First-principles data

Formula & Space group & System & Method & Remark & Result \\
\hline
CuF$_{6}$Ta & P4$_{2}$/mcm & - & PET-MAD-S 1.6 (machine-learned potential) & - & shear modulus (Hill average) 10.41 GPa; Young's modulus (Hill average) 29.36 GPa; elastic constant C11 80.54 GPa; elastic constant C12 46.62 GPa; elastic constant C13 40.87 GPa; elastic constant C33 74.70 GPa \\
Bi$_{2}$Mn$_{6}$Ni & P$\bar{6}$2m & - & LDA (VWN) & not the ground state & calculated band gap 0.00 eV \\
PbSn$_{8}$ & I4/mmm & - & SevenNet-l3i5 (machine-learned potential) & without LO-TO splitting & highest zone-center phonon frequency 86 cm⁻¹ \\
CoNi$_{5}$S$_{8}$ & F$\bar{4}$3m & - & mBEEF & doubtful: it includes the strain energy of another functional's geometry & formation energy -0.35 eV per atom \\
Au$_{2}$CZr$_{2}$ & R$\bar{3}$m & - & vdW-DF3-opt2 & - & formation energy -0.65 eV per atom \\
D019 Ti3Sn & P63/mmc & -2% biaxial strain in the (0001) plane & r2SCAN & doubtful: the average over energy may be far from the value at the Fermi level itself, and can even change the other way & density of states within about 0.2 eV of the Fermi level 1.022 states/eV per atom \\
TaMoSi2C4 & P3m1 & - & LDA & doubtful: it includes the strain energy of another functional's geometry & formation energy 0.24 eV per atom \\
Mo$_{2}$NbSe$_{2}$Te$_{4}$ & P3m1 & - & rev-vdW-DF2 & - & calculated band gap 0.00 eV \\